When the product complex of the gas-phase ligand exchange Pt(CH3)2(cod) + AlCl3 → Pt(CH3)(cod)Cl + Al(CH3)Cl2 (singlet; cod: 1,5-cyclooctadiene) is calculated with ωB97X-D3(BJ), the Pt-C internuclear distance for the bond broken in going from reactants to products is 5.10 Å, the Mayer bond order of the Pt–C bond broken in the reaction is 0.00, the Al-Cl internuclear distance for the bond broken in going from reactants to products is 2.29 Å, the Mayer bond order of the Al–Cl bond broken in the reaction is 0.67, the Pt–Cl separation for the bond created by the reaction is 2.40 Å and the Mayer bond order for the platinum–chlorine bond established in the course of the reaction is 0.44.
When the transition state of the gas-phase ligand exchange Pt(CH3)2(cod) + Si2H6 → PtH(CH3)(cod) + CH3SiH2SiH3 (singlet path, step 1 of 2; cod: 1,5-cyclooctadiene) is calculated with ωB97X-D3(BJ), the Pt-C internuclear distance for the bond broken in going from reactants to products is 2.15 Å, the Mayer bond order of the Pt–C bond broken in the reaction is 0.89, the Si-H internuclear distance for the bond broken in going from reactants to products is 1.58 Å, the Mayer bond order of the Si–H bond broken in the reaction is 0.72, the Pt–H separation for the bond created by the reaction is 1.81 Å and the Mayer bond order for the platinum–hydrogen bond established in the course of the reaction is 0.22.
When gaseous Pt(CO)2⁻ (doublet, anion of: dicarbonylplatinum) is calculated with ωB97X-D3(BJ), the Pt–C distance (center to ligand) is 1.885 Å and the C–Pt–C interatomic angle is 180 deg.
When the gas-phase protolysis Pt(MeCp)(CH3)3 + HCOOH → Pt(HCOO)(CH3)3 + MeCpH (MeCpH: 1-methylcyclopentadiene) is calculated with ωB97X-D3(BJ), the length of the first reactant's platinum–carbon bond undergoing reaction is 2.31 Å, the MBO of the reacting Pt–C bond in reactant 1 is 1.36, the Hirshfeld atomic charge on platinum in reactant 1 is 0.49 e, the H–O interatomic distance for the bond undergoing reaction in the second reactant is 0.97 Å and the Mayer bond order in reactant 2 of the H–O bond involved in the reaction is 0.95.
When an intermediate of the gas-phase ligand exchange Pt(CH2CHCH2)2 + SiH2Cl2 → Pt(CH2CHCH2)Cl + SiH2ClCH2CHCH2 (singlet, whose only reacting bonds are the old Pt-C and the new Pt-Cl) is calculated with ωB97X-D3(BJ), the Pt-C internuclear distance for the bond broken in going from reactants to products is 2.11 Å, the Mayer bond order of the Pt–C bond broken in the reaction is 1.14, the Si-Cl internuclear distance for the bond broken in going from reactants to products is 3.25 Å, the Mayer bond order of the Si–Cl bond broken in the reaction is 0.05, the Pt–Cl separation for the bond created by the reaction is 2.36 Å and the Mayer bond order for the platinum–chlorine bond established in the course of the reaction is 0.77.
When the gas-phase insertion Pt(CH3)3Cp + SiH2 → Pt(SiH2CH3)(CH3)2Cp is calculated with ωB97X-D3(BJ), the length of the first reactant's platinum–carbon bond undergoing reaction is 2.05 Å, the MBO of the reacting Pt–C bond in reactant 1 is 0.94 and the Hirshfeld atomic charge on platinum in reactant 1 is 0.49 e.
We ran ωB97X-D3(BJ) on the transition state of the gas-phase protolysis Pt(CH3)3Cp + CH3OH → Pt(CH3O)(CH3)2Cp + CH4 (on the singlet potential energy surface) and found that its r(Pt–C) for the bond being broken is 2.34 Å, its MBO of the breaking Pt–C bond is 0.43, its r(H–O) for the bond being broken is 1.33 Å, its MBO of the breaking H–O bond is 0.34, its forming Pt–O bond length is 2.17 Å and its Pt–O Mayer bond order (forming bond) is 0.37.
When the metathesis reaction Pt(CH₃)₂(CO)₂ + AlCl₃ → Pt(CH₃)Cl(CO)₂ + Al(CH₃)Cl₂ in the gas phase is calculated with ωB97X-D3(BJ), the length of the first reactant's platinum–carbon bond undergoing reaction is 2.09 Å, the MBO of the reacting Pt–C bond in reactant 1 is 0.88, the Hirshfeld atomic charge on platinum in reactant 1 is 0.27 e, the Al–Cl interatomic distance for the bond undergoing reaction in the second reactant is 2.07 Å, the Mayer bond order in reactant 2 of the Al–Cl bond involved in the reaction is 1.27 and the Hirshfeld atomic charge q(Al) in the second reactant is 0.54 e.